First-principles data

According to DFT-r2SCAN, Mn4AlSnGe in I4/mmm, No. 139 (remark: the magnetic order is undecided) has a magnetization M of 0.00 μ_B/atom.

According to DFT-r2SCAN, YMnCo4 in F-43m, No. 216 has a magnetization M of 1.68 μ_B/atom.

At the r2SCAN+rVV10 level, 1T-Sc2CCl2 in P-3m1, No. 164 shows a magnetization M of 0.00 μ_B/atom.

According to DFT-r2SCAN, Zn3WO6 in R3, No. 146 has a magnetization M of 0.00 μ_B/atom.

At the DFT-r2SCAN level, MgZn2Se3 in Cc, No. 9 shows a magnetization M of 0.00 μ_B/atom.

At the DFT-r2SCAN level, Ba2CuO2(BO3) in P21, No. 4 shows a magnetization M of 0.00 μ_B/atom.

At the DFT-PBEsol level, Sc3TiW6Si8 in P21, No. 4 shows a magnetization M of 0.00 μ_B/atom.

At the DFT-r2SCAN level, Co3Pt in P4/mmm shows a magnetization M of 1.54 μ_B/atom.